DFT results

When GdIr3B2 [P6/mmm] is calculated with r2SCAN (remark: the magnetic order is undecided), the magnetic moment is 1.18 μB per atom. We ran r2SCANh on Bi7FeGa16S32 [I4] (remark: the magnetic order is undecided) and found that its magnetic moment is 0.09 μB per atom. When LiUO3 [R3c] is calculated with r2SCAN, the magnetic moment is 0.00 μB per atom. We ran r2SCAN on Pm3Au5 [Cmcm] (remark: 4f moments left out) and found that its magnetic moment is 0.00 μB per atom. We ran r2SCAN on Ti3Mn2Au [P-3m1] and found that its magnetic moment is 0.41 μB per atom. We ran r2SCAN on K2ThTe3 [C2/m] and found that its magnetic moment is 0.00 μB per atom. We ran r2SCAN on Cd4Sn4O11 [P1] and found that its magnetic moment is 0.00 μB per atom. When LiTi7N8 [Pmmm] is calculated with r2SCAN, the magnetic moment is 0.00 μB per atom.